Task: estimate the r2SCAN meta-GGA result for Rh [Fm-3m] (in biaxial tension in (111), equal strains in the plane, free along its normal) (remark: run without spin, though a magnetic state lies lower at the highest stress; past the first instability in r2SCAN).
Answer: volume change (at 10% biaxial strain) 14.5 %, volume change (at 12% biaxial strain) 17.1 %, volume change (at 14% biaxial strain) 19.6 % and volume change (at 16% biaxial strain) 21.7 %